Simulation summary

With r²SCAN+rVV10, we obtain for NbCl4 (C2/m) a mean Bader charge on niobium atoms of 2.11 e and a mean Bader charge on chlorine atoms of -0.53 e.
With r²SCAN+rVV10 shifted to the HSE06 gap, we obtain for KLu5Se8 (C2/m) a static index of refraction (electronic only) of 2.45, an optical dielectric constant of 6.00, an index of refraction at 589 nm of 2.62, a long-wavelength birefringence of 0.094, a double refraction for 589 nm light of 0.136 and an optical absorption edge at 1 μm⁻¹ (direct transitions only) of 2.76 eV.
Calculations on PdAu2Sn3 (R-3c) with r2SCAN yield an imaginary part of the dielectric constant due to interband transitions at 0.5 eV of 41, an imaginary part of the dielectric constant due to interband transitions at 0.75 eV of 49, an imaginary part of the dielectric constant due to interband transitions at 1 eV of 52, an imaginary part of the dielectric constant due to interband transitions at 1.25 eV of 39, an imaginary part of the dielectric constant due to interband transitions at 1.5 eV of 35 and an imaginary part of the dielectric constant due to interband transitions at 2 eV of 22.
Calculations on Ti6Rh7Ga16 (Fm-3m) with r2SCAN yield an unscreened Drude plasma frequency ħω_p of 2.38 eV, a Q_LSP (−ε′/ε″) at 633 nm of 0.19, a percentage of solar radiation absorbed by an opaque slab of 43 %, a daylight transmission at 10 nm thickness of 24 % and an average interband contribution to Im(ε) in the 800–2500 nm range of 35.
With r2SCAN, we obtain for La3CuAl (C2/m) a mean Bader charge on lanthanum atoms of 0.88 e, a mean Bader charge on copper atoms of -1.31 e and a mean Bader charge on aluminum atoms of -1.34 e.
Calculations on Cs2PuV3F12 (C2/m) with r²SCAN+U yield a NN V–F separation of 1.99 Å, a NN Pu–F separation of 2.27 Å and a NN Cs–F separation of 3.08 Å.
With r²SCAN+rVV10, we obtain for C16H18CuN4O12 (P-1) an E(VB) − E(VB−1) in the spin channel of the valence-band maximum of 1.00 eV and an energy separation between the spin-up and spin-down valence-band maxima of 0.36 eV.
With r²SCAN+rVV10, we obtain for AgAuTe2S2 (P2/c) a magnitude of e²qQ/h at the S site of 23.3 MHz and a max. NQR freq. (S) of 13.4 MHz.